Computed values

modified-fluorite RuO2 by r²SCAN+SOC → density of states within about 0.4 eV of the Fermi level 0.511 states/eV per atom
PbO2 (space group Pnma) by HSE06 (remark: doubtful: the average over energy may be far from the value at the Fermi level itself, and can even change the other way) → density of states within about 0.4 eV of the Fermi level 0.108 states/eV per atom
hexagonal Y5Ge3 (space group P6_3/mcm, no. 193), cobalt substitutional on germanium (Co_Ge), dopant: Co, 16.7% by v2-sregTM → density of states within about 0.4 eV of the Fermi level 0.724 states/eV per atom
VCo7 (space group P-6m2), neutral Co vacancy (site 1 of 3), 24-atom cell by r²SCAN (remark: doubtful) → density of states within about 0.4 eV of the Fermi level 0.849 states/eV per atom, spin polarisation near the Fermi level -64.57 %, net spin moment of the cell 26.22 μB, largest spin moment on one atom 1.929 μB
trigonal Sn3Ge4C (space group P3m1, no. 156), neutral germanium vacancy (V_Ge) (site 3 of 4), supercell size: 32 atoms by LDA → density of states within about 0.4 eV of the Fermi level 0.255 states/eV per atom
trigonal WTiC2 (space group P31m, no. 157), tantalum substitutional on titanium (Ta_Ti) (3-fold site), on 1 of 9 sublattice sites by r²SCAN → density of states within about 0.4 eV of the Fermi level 0.415 states/eV per atom
tetragonal La2Pd3InSi4 (space group P-4m2, no. 115) by rMS-RPBEl → density of states within about 0.4 eV of the Fermi level 0.335 states/eV per atom
orthorhombic Ti3GaC (space group Cmmm, no. 65) by r²SCAN → density of states within about 0.4 eV of the Fermi level 0.630 states/eV per atom